{"compound": "RbSc15O4", "space_group": "P-3m1", "method": "DFT (r2SCAN)", "remark": "the magnetic order is undecided", "max. atomic moment [Bohr magnetons]": 0.47, "μ_0M [T]": 0.23, "magnitude of the spin polarization at the Fermi level [%]": 16, "FM stabilisation energy against the most favourable competing order [meV per magnetic atom]": 0.0}
{"compound": "MnCo8", "space_group": "I4/mmm", "method": "DFT (r2SCAN)", "max. atomic moment [Bohr magnetons]": 3.47, "μ_0M [T]": 2.09, "magnitude of the spin polarization at the Fermi level [%]": 52, "FM stabilisation energy against the most favourable competing order [meV per magnetic atom]": 89}
{"compound": "Ti3C", "space_group": "P-6m2", "method": "DFT (r2SCAN)", "remark": "the magnetic order is undecided", "max. atomic moment [Bohr magnetons]": 0.06, "μ_0M [T]": 0.00, "magnitude of the spin polarization at the Fermi level [%]": 7, "FM stabilisation energy against the most favourable competing order [meV per magnetic atom]": 1}
{"compound": "Co4NiPt4", "space_group": "Cmcm", "method": "DFT (r2SCAN)", "max. atomic moment [Bohr magnetons]": 2.17, "μ_0M [T]": 1.03, "magnitude of the spin polarization at the Fermi level [%]": 61, "FM stabilisation energy against the most favourable competing order [meV per magnetic atom]": 46}
{"compound": "AgCo2O4", "space_group": "P2/m", "method": "DFT (r2SCAN)", "remark": "the magnetic order is undecided", "max. atomic moment [Bohr magnetons]": 0.46, "μ_0M [T]": 0.14, "magnitude of the spin polarization at the Fermi level [%]": 83, "FM stabilisation energy against the most favourable competing order [meV per magnetic atom]": 0.0}
{"compound": "Gd7ScSi6O24", "space_group": "R3", "method": "DFT (r2SCAN)", "remark": "the magnetic order is undecided", "max. atomic moment [Bohr magnetons]": 6.88, "μ_0M [T]": 0.17, "FM stabilisation energy against the most favourable competing order [meV per magnetic atom]": -1}
{"compound": "Ti14Sn4TaMoO40", "space_group": "P-1", "method": "DFT (r2SCAN)", "max. atomic moment [Bohr magnetons]": 1.40, "μ_0M [T]": 0.00, "FM stabilisation energy against the most favourable competing order [meV per magnetic atom]": -7}
{"compound": "Rh2NbAl", "space_group": "Fm-3m", "method": "DFT (r2SCAN)", "max. atomic moment [Bohr magnetons]": 0.39, "μ_0M [T]": 0.21, "magnitude of the spin polarization at the Fermi level [%]": 18, "FM stabilisation energy against the most favourable competing order [meV per magnetic atom]": 5}